First-principles data

MgCl2(10-14), ligand transfer Cl* + H(Me2amd) → Me2amd* + HCl (Me2amd = N,N'-dimethylacetamidinate), which hands Me2amd to a top Mg atom (originally bonded to 5 Cl), 1.56 nm² cell | RPBE//r2SCAN+rVV10 (remark: not checked against measurements) | ΔE_ads before reaction (negative if bound) -0.57 eV | final-state energy before desorption, relative to the separated reactants 1.38 eV | ΔE (separated reactants → separated products, most stable surface structure found) 0.89 eV
gas-phase reaction B(NH2)2(NMe2) → B(NH2)2 + NMe2 | ωB97M(2)//PBE0-D3(BJ) (remark: not checked against measurements) | BDE at 298 K 472.6 kJ/mol